| formula | system | method | remark | result |
|---|---|---|---|---|
| a regular Si-Si bond near the interface of Si4O5N2 on Si(001) | 1.0 Å into the Si from interface 1, total charge 0, reaction: Si-Si + HF → Si-F + H-Si | RPBE | one path at one site in one model; not checked against measurements | forward barrier 1.38 eV; reverse barrier 1.65 eV; reaction energy (final less initial state) -0.27 eV |
| the gas-phase dissociative electron attachment e⁻ + WS3 → WS2⁻ + S | - | PBE0-D3(BJ)//ωB97X-D3(BJ) | not checked against measurements | thermochemical threshold energy at 0 K 2.22 eV |